Sr2RhO4 (distrontium rhodate) (#139), under an applied pressure of 5 GPa / PBEsol / electronic density of states near the Fermi level (within about 0.2 eV): 0.471 states/eV per atom / spin polarization near the Fermi level: -25.81 % / maximum spin magnetic moment on a single atom: 0.563 μ_B
SrHfNi2Sb2 (strontium hafnium nickel antimonide) (#160) / PBEsol / electronic density of states near the Fermi level (within about 0.2 eV): 0.258 states/eV per atom
Ni2NBr (P-6m2) / r2SCAN / electronic density of states near the Fermi level (within about 0.2 eV): 0.476 states/eV per atom / mean magnitude of the group velocity on the Fermi surface: 1.503 10⁵ m/s / spin polarization near the Fermi level: -44.26 % / maximum spin magnetic moment on a single atom: 1.461 μ_B
GeNiSi (#216), under biaxial strain of +2% in the (001) plane / r2SCAN / electronic density of states near the Fermi level (within about 0.2 eV): 0.306 states/eV per atom / mean magnitude of the group velocity on the Fermi surface: 7.647 10⁵ m/s
LaAu2Si2 (I4/mmm), -1% biaxial strain in the (001) plane / MS2 / electronic density of states near the Fermi level (within about 0.2 eV): 0.255 states/eV per atom
Co3Pd intermetallic (#187) / PBE / electronic density of states near the Fermi level (within about 0.2 eV): 1.030 states/eV per atom / mean magnitude of the group velocity on the Fermi surface: 2.877 10⁵ m/s / spin polarization near the Fermi level: -70.26 % / maximum spin magnetic moment on a single atom: 1.798 μ_B / free-carrier plasma energy averaged over all directions: 5.823 eV / in-plane Drude plasma frequency: 6.062 eV
HfNb4C5 (hafnium niobium carbide) (#166), under biaxial strain of +2.4% in the (0001) plane / vdW-DF-C09 (remark: doubtful) / electronic density of states near the Fermi level (within about 0.2 eV): 0.241 states/eV per atom
TiCoNi2Al2 intermetallic (#38), under an applied pressure of 4 GPa / MS2 / electronic density of states near the Fermi level (within about 0.2 eV): 0.586 states/eV per atom
HfTi3Si4 (hafnium titanium silicide) (#47) / PBEsol / electronic density of states near the Fermi level (within about 0.2 eV): 0.540 states/eV per atom
TaVN (P4/nmm) / PBE / electronic density of states near the Fermi level (within about 0.2 eV): 0.489 states/eV per atom
CoNiSi2 (cobalt nickel silicide) (#25) / PBEsol / electronic density of states near the Fermi level (within about 0.2 eV): 0.394 states/eV per atom / mean magnitude of the group velocity on the Fermi surface: 3.734 10⁵ m/s / spin polarization near the Fermi level: -27.62 % / maximum spin magnetic moment on a single atom: 0.327 μ_B
CoAl (cobalt aluminide) (#166), under biaxial strain of +0.5% in the (0001) plane / LDA / electronic density of states near the Fermi level (within about 0.2 eV): 0.918 states/eV per atom / mean magnitude of the group velocity on the Fermi surface: 2.553 10⁵ m/s / spin polarization near the Fermi level: -39.38 % / maximum spin magnetic moment on a single atom: 1.253 μ_B
ZrTa2Ge2Si4 (#5) / PBE / electronic density of states near the Fermi level (within about 0.2 eV): 0.230 states/eV per atom
AgLi intermetallic (#123) / LDA / electronic density of states near the Fermi level (within about 0.2 eV): 0.300 states/eV per atom / mean magnitude of the group velocity on the Fermi surface: 9.278 10⁵ m/s / isotropic shear modulus μ (Hill approximation): 14.19 GPa / modulus of elasticity (Hill average): 39.41 GPa / elastic modulus C11: 59.90 GPa / elastic modulus C12: 58.14 GPa
NaCl-type tin arsenide / r2SCAN / electronic density of states near the Fermi level (within about 0.2 eV): 0.303 states/eV per atom / mean magnitude of the group velocity on the Fermi surface: 15.30 10⁵ m/s
NaZn2Ge2 (sodium zinc germanide) (#139) / LDA / electronic density of states near the Fermi level (within about 0.2 eV): 0.183 states/eV per atom
TiNb3Al2C2 (titanium niobium aluminum carbide) (#156), +2.4% biaxial strain in (0001), no Poisson relaxation / PBEsol / electronic density of states near the Fermi level (within about 0.2 eV): 0.429 states/eV per atom / average in-plane normal stress (+ tensile, − compressive): 8.994 GPa
HfNbN2 (hafnium niobium nitride) (#123) / PBEsol / electronic density of states near the Fermi level (within about 0.2 eV): 0.423 states/eV per atom
Ta4MoWCo2 intermetallic (#123) / WC / electronic density of states near the Fermi level (within about 0.2 eV): 0.639 states/eV per atom / spin polarization near the Fermi level: 45.89 % / maximum spin magnetic moment on a single atom: 1.067 μ_B
La2RuAlO6 (lanthanum ruthenium aluminum oxide) (#87) / PBEsol / electronic density of states near the Fermi level (within about 0.2 eV): 0.434 states/eV per atom / spin polarization near the Fermi level: -82.74 % / maximum spin magnetic moment on a single atom: 0.703 μ_B
Ti5CN4 (#87), under biaxial strain of -0.8% in the (001) plane / PBEsol / electronic density of states near the Fermi level (within about 0.2 eV): 0.378 states/eV per atom / strain-induced change in total energy: 2.602 meV per atom / average in-plane normal stress (+ tensile, − compressive): -5.524 GPa
Ba2MnVO6 (barium manganese vanadium oxide) (#25), under biaxial strain of +3% in the (001) plane / PBEsol / electronic density of states near the Fermi level (within about 0.2 eV): 0.179 states/eV per atom / spin polarization near the Fermi level: 43.69 % / maximum spin magnetic moment on a single atom: 3.006 μ_B / average in-plane normal stress (+ tensile, − compressive): 6.266 GPa
NiAs (nickel arsenide) (#194), initial structure: wurtzite / PBE (remark: doubtful) / electronic density of states near the Fermi level (within about 0.2 eV): 0.768 states/eV per atom / mean magnitude of the group velocity on the Fermi surface: 5.086 10⁵ m/s
Nb2CN (#166), under uniaxial strain of +1.6% in the [0001] direction / PBE / electronic density of states near the Fermi level (within about 0.2 eV): 0.316 states/eV per atom / mean magnitude of the group velocity on the Fermi surface: 7.201 10⁵ m/s / strain-induced change in total energy: 3.539 meV per atom / σ (uniaxial, tension positive): 6.258 GPa
ReCl6 (R-3), at 4 GPa / LDA / electronic density of states near the Fermi level (within about 0.2 eV): 0.728 states/eV per atom / maximum spin magnetic moment on a single atom: 0.000 μ_B
SrTi2HfO6 (P4/mmm) / AM05 / electronic density of states near the Fermi level (within about 0.2 eV): 0.454 states/eV per atom
MnWSn intermetallic (#194) / PBEsol / electronic density of states near the Fermi level (within about 0.2 eV): 0.805 states/eV per atom / spin polarization near the Fermi level: -9.30 % / maximum spin magnetic moment on a single atom: 2.492 μ_B
Pb2BiNbO6 (lead bismuth niobium oxide) (#123) / LAK / electronic density of states near the Fermi level (within about 0.2 eV): 0.168 states/eV per atom
tetragonal BaNi2As2 / PBE / electronic density of states near the Fermi level (within about 0.2 eV): 0.776 states/eV per atom
B2 ruthenium aluminide / PBEsol / electronic density of states near the Fermi level (within about 0.2 eV): 0.785 states/eV per atom / mean magnitude of the group velocity on the Fermi surface: 5.629 10⁵ m/s
Ti3InN4 (titanium indium nitride) (#221) / PBE / electronic density of states near the Fermi level (within about 0.2 eV): 0.496 states/eV per atom / isotropic shear modulus μ (Hill approximation): 129.0 GPa / modulus of elasticity (Hill average): 327.5 GPa / elastic modulus C11: 403.0 GPa / elastic modulus C12: 153.9 GPa / elastic modulus C44: 132.1 GPa
Ti2SSe2Te (#156), under biaxial strain of -3% in the (0001) plane / rev-vdW-DF2 / electronic density of states near the Fermi level (within about 0.2 eV): 0.642 states/eV per atom / strain-induced change in total energy: 16.55 meV per atom / average in-plane normal stress (+ tensile, − compressive): -4.031 GPa